Computed values

dissociation of adsorbed CH3CH2CH3 into adsorbed CH3CH2CH2 and H on Ru(0001); optB88-vdW//rev-vdW-DF2 (remark: not checked against measurements); reaction energy relative to isolated adsorbed species, without coadsorbate interactions -0.03 eV